When H at an interstitial site in cubic AlAs (net spin 0 μB at charge +1 and 1 μB at charge 0) is calculated with r²SCAN + one-dimensional multiphonon theory with HSE06 coupling (remark: a lower electronic state was found; one charge is never the lowest (negative U); one vibration describes it poorly; from an extrapolated curve; such values missed their lab check badly, and real capture can be far faster), the direct multiphonon electron capture cross-section at 300 K, charge state +1 is 2.9e-14 cm². We ran DD-r²SCAN + one-dimensional multiphonon theory with HSE06 coupling on a C-for-Al substitution in α-Al$_{2}$O$_{3}$ [R$\bar{3}$c, rhombohedral] (net spin 1 μB at charge +2 and 0 μB at charge +1) (remark: from an extrapolated curve; such values missed their lab check badly, and real capture can be far faster) and found that its hole trapping cross-section at 300 K, direct multiphonon mechanism, trap charge +1 before capture is 4.7e-18 cm². When a N vacancy defect complexed with a Fe-for-Ga substitution in hexagonal GaN (net spin 4 μB at charge 0 and 3 μB at charge -1) is calculated with HSE06 + one-dimensional multiphonon theory (remark: a real capture probably passes through an excited state; other routes probably dominate; such values missed their lab check badly, and real capture can be far faster), the direct multiphonon electron capture cross-section at 300 K, charge state 0 is 4.1e-19 cm², the direct multiphonon electron capture cross-section at 150 K, charge state 0 is 4.5e-19 cm², the direct multiphonon electron capture cross-section at 450 K, charge state 0 is 3.7e-19 cm², the electron capture coefficient C$_{n}$ at 300 K by direct multiphonon capture, initial charge state 0 is 1.1e-11 cm³/s, the activation energy of the electron capture cross-section near 300 K, charge state 0 is -0.01 eV and the hole trapping cross-section at 300 K, direct multiphonon mechanism, trap charge -1 before capture is 3e-24 cm². We ran r²SCAN + one-dimensional multiphonon theory with HSE06 coupling on a Pb-for-Mg substitution in MgO [Fm$\bar{3}$m, cubic] (net spin 0 μB at charge +2 and 1 μB at charge +1) (remark: other routes probably dominate; such values missed their lab check badly, and real capture can be far faster) and found that its direct multiphonon electron capture cross-section at 300 K, charge state +2 is 3.9e-18 cm² and its hole trapping cross-section at 300 K, direct multiphonon mechanism, trap charge +1 before capture is 1.9e-22 cm². We ran HISS + one-dimensional multiphonon theory with HSE06 coupling on an O vacancy defect complexed with a Mg-for-In substitution in bixbyite In$_{2}$O$_{3}$ (on the In site with 6 O neighbours at a mean 2.19 Å, net spin 1 μB at charge +2 and 0 μB at charge +1, in a metastable form at charge +1) (remark: other routes probably dominate; such values missed their lab check badly, and real capture can be far faster) and found that its direct multiphonon electron capture cross-section at 300 K, charge state +2 is 1.2e-17 cm². We ran HISS + one-dimensional multiphonon theory with HSE06 coupling on a Be-for-Ga substitution in monoclinic Ga$_{2}$O$_{3}$ (on the Ga site with 4 O neighbours at a mean 1.84 Å, net spin 1 μB at charge 0 and 0 μB at charge -1) (remark: such values missed their lab check badly, and real capture can be far faster) and found that its direct multiphonon electron capture cross-section at 300 K, charge state 0 is 3.8e-22 cm². When H at an interstitial site complexed with a Cu-for-Zn substitution in wurtzite ZnO (net spin 1 μB at charge +1 and 0 μB at charge 0) is calculated with r²SCAN + one-dimensional multiphonon theory with HSE06 coupling (remark: such values missed their lab check badly, and real capture can be far faster), the direct multiphonon electron capture cross-section at 300 K, charge state +1 is 8.6e-14 cm². We ran HISS + one-dimensional multiphonon theory with HSE06 coupling on a Mo-for-Si substitution in β-SiC (net spin 1 μB at charge +1 and 2 μB at charge 0) (remark: other routes probably dominate; such values missed their lab check badly, and real capture can be far faster) and found that its direct multiphonon electron capture cross-section at 300 K, charge state +1 is 9.3e-24 cm². When an As-for-Zr substitution in baddeleyite (ZrO$_{2}$) (net spin 0 μB at charge +1 and 1 μB at charge 0) is calculated with DD-r²SCAN + one-dimensional multiphonon theory with HSE06 coupling (remark: one charge is never the lowest (negative U); one vibration describes it poorly; the carrier changes its orbital on the way; from an extrapolated curve; other routes probably dominate; near or past the s-wave limit, so it only shows fast capture; such values missed their lab check badly, and real capture can be far faster), the direct multiphonon electron capture cross-section at 300 K, charge state +1 is 5.2e-15 cm². We ran HSE06 + one-dimensional multiphonon theory on a Cr-for-Ti substitution in tetragonal SrTiO$_{3}$ [I4/mcm, tetragonal] (net spin 0 μB at charge +2 and 1 μB at charge +1) (remark: the same atoms are lower as another defect; depends on the cell's size; may include a distortion of the host itself; other routes probably dominate; such values missed their lab check badly, and real capture can be far faster) and found that its hole trapping cross-section at 300 K, direct multiphonon mechanism, trap charge +1 before capture is 6.9e-18 cm², its hole trapping cross-section at 150 K, direct multiphonon mechanism, trap charge +1 before capture is 7.6e-18 cm², its hole trapping cross-section at 450 K, direct multiphonon mechanism, trap charge +1 before capture is 6.5e-18 cm², its hole capture coefficient C$_{p}$ at 300 K by direct multiphonon capture, initial charge state +1 is 4.5e-11 cm³/s and its activation energy of the hole capture cross section near 300 K for charge state +1 is 0.00 eV. When N at an interstitial site in HfZrO$_{4}$ [Pc, monoclinic] (net spin 0 μB at charge +5 and 1 μB at charge +4, in a metastable form at charge +4) is calculated with HISS + one-dimensional multiphonon theory with HSE06 coupling (remark: one charge is never the lowest (negative U); an unsure charge correction; the carrier changes its orbital on the way; one vibration describes it poorly; a lower structure may be missing; from an extrapolated curve; other routes probably dominate; near or past the s-wave limit, so it only shows fast capture; such values missed their lab check badly, and real capture can be far faster), the direct multiphonon electron capture cross-section at 300 K, charge state +5 is 2.4e-14 cm². We ran HISS + one-dimensional multiphonon theory with HSE06 coupling on a substitutional Se impurity complexed with a substitutional Pt impurity in diamond cubic Si (net spin 1 μB at charge +1 and 2 μB at charge 0) (remark: the spin is unsure; from an extrapolated curve; other routes probably dominate; such values missed their lab check badly, and real capture can be far faster) and found that its direct multiphonon electron capture cross-section at 300 K, charge state +1 is 4.3e-19 cm² and its hole trapping cross-section at 300 K, direct multiphonon mechanism, trap charge 0 before capture is 5.1e-24 cm². We ran HISS + one-dimensional multiphonon theory with HSE06 coupling on a vacancy of Ge in rutile GeO2 [P42/mnm] (net spin 2 μB at charge -2 and 1 μB at charge -3) (remark: from an extrapolated curve; other routes probably dominate; such values missed their lab check badly, and real capture can be far faster) and found that its hole trapping cross-section at 300 K, direct multiphonon mechanism, trap charge -3 before capture is 1e-15 cm². We ran r²SCAN + one-dimensional multiphonon theory with HSE06 coupling on H at an interstitial site complexed with a Si-for-Hf substitution in baddeleyite-type HfO$_{2}$ (net spin 1 μB at charge 0 and 0 μB at charge -1) (remark: one charge is never the lowest (negative U); one vibration describes it poorly; the host also self-traps holes; from an extrapolated curve; near or past the s-wave limit, so it only shows fast capture; such values missed their lab check badly, and real capture can be far faster) and found that its hole trapping cross-section at 300 K, direct multiphonon mechanism, trap charge -1 before capture is 2.1e-13 cm². We ran DD-r²SCAN + one-dimensional multiphonon theory with HSE06 coupling on an O-for-N substitution in 2H-AlN (net spin 1 μB at charge 0 and 0 μB at charge -1) (remark: one charge is never the lowest (negative U); one vibration describes it poorly; such values missed their lab check badly, and real capture can be far faster) and found that its direct multiphonon electron capture cross-section at 300 K, charge state 0 is 1.3e-14 cm². When an Au-for-Ti substitution in rutile TiO$_{2}$ (net spin 1 μB at charge -2 and 0 μB at charge -3, in a metastable form at charge -2) is calculated with r²SCAN + one-dimensional multiphonon theory with HSE06 coupling (remark: the carrier changes its orbital on the way; depends on the cell's size; a lower state was found; such values missed their lab check badly, and real capture can be far faster), the direct multiphonon electron capture cross-section at 300 K, charge state -2 is 1.4e-15 cm². We ran r²SCAN + one-dimensional multiphonon theory with HSE06 coupling on interstitial O complexed with a P-for-Si substitution in α-quartz SiO$_{2}$ (net spin 1 μB at charge 0 and 0 μB at charge -1, in a metastable form at charge -1) (remark: depends on where the coupling is taken; such values missed their lab check badly, and real capture can be far faster) and found that its direct multiphonon electron capture cross-section at 300 K, charge state 0 is 2.2e-20 cm². When an As vacancy defect complexed with a Si-for-As substitution in cubic GaAs (net spin 1 μB at charge +1 and 0 μB at charge 0) is calculated with DD-r²SCAN + one-dimensional multiphonon theory with HSE06 coupling (remark: one charge is never the lowest (negative U); one vibration describes it poorly; from an extrapolated curve; such values missed their lab check badly, and real capture can be far faster), the hole trapping cross-section at 300 K, direct multiphonon mechanism, trap charge 0 before capture is 2.8e-17 cm². When Sn on Zn's site in zinc-blende ZnSe [F-43m] (net spin 0 μB at charge +2 and 1 μB at charge +1) is calculated with DD-r²SCAN + one-dimensional multiphonon theory with HSE06 coupling (remark: from an extrapolated curve; other routes probably dominate; such values missed their lab check badly, and real capture can be far faster), the direct multiphonon electron capture cross-section at 300 K, charge state +2 is 6e-18 cm². When a Bi-for-Y substitution in cubic Y$_{2}$O$_{3}$ [Ia$\bar{3}$, cubic] (on the Y site with 6 O neighbours at a mean 2.28 Å, net spin 0 μB at charge +2 and 1 μB at charge +1) is calculated with HSE06 + one-dimensional multiphonon theory (remark: one charge is never the lowest (negative U); from an extrapolated curve; other routes probably dominate; such values missed their lab check badly, and real capture can be far faster), the direct multiphonon electron capture cross-section at 300 K, charge state +2 is 2.1e-21 cm², the direct multiphonon electron capture cross-section at 150 K, charge state +2 is 8e-22 cm², the direct multiphonon electron capture cross-section at 450 K, charge state +2 is 1.5e-20 cm², the electron capture coefficient C$_{n}$ at 300 K by direct multiphonon capture, initial charge state +2 is 3.4e-14 cm³/s and the activation energy of the electron capture cross-section near 300 K, charge state +2 is 0.09 eV. We ran HSE06 + one-dimensional multiphonon theory on B on C's site next to interstitial H in C [Fd-3m] (net spin 1 μB at charge -1 and 0 μB at charge -2) (remark: the pair isn't bound at some charges; such values missed their lab check badly, and real capture can be far faster) and found that its direct multiphonon electron capture cross-section at 300 K, charge state -1 is 2.7e-19 cm², its direct multiphonon electron capture cross-section at 150 K, charge state -1 is 2.9e-20 cm², its direct multiphonon electron capture cross-section at 450 K, charge state -1 is 7.3e-19 cm², its electron capture coefficient C$_{n}$ at 300 K by direct multiphonon capture, initial charge state -1 is 4.5e-12 cm³/s and its activation energy of the electron capture cross-section near 300 K, charge state -1 is 0.07 eV. We ran r²SCAN + one-dimensional multiphonon theory with HSE06 coupling on a Re-for-W substitution in 2H-WSe$_{2}$ (net spin 0 μB at charge +1 and 1 μB at charge 0) (remark: from an extrapolated curve; near or past the s-wave limit, so it only shows fast capture; such values missed their lab check badly, and real capture can be far faster) and found that its direct multiphonon electron capture cross-section at 300 K, charge state +1 is 2.5e-13 cm². We ran DD-r²SCAN + one-dimensional multiphonon theory with HSE06 coupling on a Zn-on-Ga antisite complexed with a Ga-on-Zn antisite in InGaZnO$_{4}$ [P2/m, monoclinic] (with its cations ordered, net spin 1 μB at charge +1 and 0 μB at charge 0, in a metastable form at charge 0) (remark: the carrier changes its orbital on the way; from an extrapolated curve; such values missed their lab check badly, and real capture can be far faster) and found that its hole trapping cross-section at 300 K, direct multiphonon mechanism, trap charge 0 before capture is 5.6e-15 cm². When a N vacancy defect complexed with an O-for-N substitution in beta-Si$_{3}$N$_{4}$ [P6$_{3}$/m, hexagonal] (on the N site with 3 Si neighbours at a mean 1.73 Å and the N site with 3 Si neighbours at a mean 1.74 Å, net spin 0 μB at charge +2 and 1 μB at charge +1, in a metastable form at charge +1) is calculated with HISS + one-dimensional multiphonon theory with HSE06 coupling (remark: one charge is never the lowest (negative U); the pair isn't bound at some charges; from an extrapolated curve; other routes probably dominate; such values missed their lab check badly, and real capture can be far faster), the direct multiphonon electron capture cross-section at 300 K, charge state +2 is 3.6e-22 cm².